* L12 YPd3: r2SCAN mass density 9.834 g/cc, average nearest-neighbour interatomic distance 2.899 Å, unit cell dimension a 4.100 Å, average distance from the Pd site to its 12 nearest neighbors 2.899 Å [measured: a = 4.074 Å (AuCu3 I type (L1_2))]